Calculated properties

At the r2SCAN+rVV10 level, YAlC (space group Cmcm, #63) shows a calculated bandgap in the monolayer limit of 0.00 eV.
At the hybrid DFT (HSE06) level, interstitial H in Ba2WO3F4 (space group Cc) shows a charge-state transition level (1+/0) referenced to the VBM of 4.05 eV and a charge-state transition level (1+/0) under the CBM of 1.24 eV.
According to DD-RSH-CAM, an Al atom occupying a Zr lattice site in 1T-ZrS2 has a charge-state transition level (1+/1−) referenced to the VBM of 0.49 eV and a charge-state transition level (1+/1−) under the CBM of 1.40 eV.
According to hybrid DFT (HSE06), a Pr-site vacancy in PrInO3 perovskite (remark: 4f levels left out) has a charge-state transition level (1−/3−) referenced to the VBM of 1.39 eV and a charge-state transition level (1−/3−) under the CBM of 2.82 eV.
At the hybrid DFT (HSE06) level, the (101) surface of C2H3KS3 (space group P21/c) (ending in H over H (out of CH), CH (out of KCHS), S, S, KS (out of KCHS), C (out of CH) and H, from the bulk band edges) shows an E_vac − E_CBM of 2.47 eV.
According to hybrid DFT (HSE06), H at an interstitial site in CaAg2SiSe4 (space group I222, #23) has a charge-state transition level (0/1−) referenced to the VBM of 0.02 eV and a charge-state transition level (0/1−) under the CBM of 0.78 eV.
According to r2SCAN on a learned potential's paths, K migration by the vacancy mechanism in KUO2(NO3)3 (space group C2/c) (charge: 1, path: the easiest that leads in all three directions) has an energy barrier for 3D migration of 1.54 eV.
According to r2SCAN with HSE06 band edges, a La-site vacancy in La2Si2O7 (space group P1, #1) (site 1a at 0.06 0.53 0.48) has a charge-state transition level (1+/0) referenced to the VBM of 0.99 eV, a charge-state transition level (1+/0) under the CBM of 5.17 eV, a charge-state transition level (2−/3−) referenced to the VBM of 1.96 eV and a charge-state transition level (2−/3−) under the CBM of 4.20 eV.